With PBEsol+DMFT, we obtain for SnOsVLi (F-43m, no. 216) a max. long-lived d moment (PM state) of 0.061 μ_B and a largest instantaneous d-shell magnetic moment of 1.845 μ_B.

Calculations on HfZrNi2GaSb (Fdd2) with PBEsol yield a hole conductivity effective mass (directional harmonic mean) of 0.748 m_0 and an alloy formation enthalpy from the I-42d parent compounds Zr2Ni2GaSb and Hf2Ni2GaSb of 0.293 meV atom⁻¹.

With HSEsol, we obtain for a (110) thin film of PtIrGe4 (thickness ~8 Å, Pd replacing the outermost Ir atoms) a density of states within about 0.2 eV of the Fermi energy of 0.327 states/eV per atom.

Calculations on a Ba_K center in beta-KP2SbSe6 (1-in-4 replacement) with PBE0 yield a calculated energy separation between the highest filled and lowest empty states of 1.569 eV, a M_tot per cell of 1 μ_B and a largest local spin magnetic moment μ_spin of 0.346 μ_B.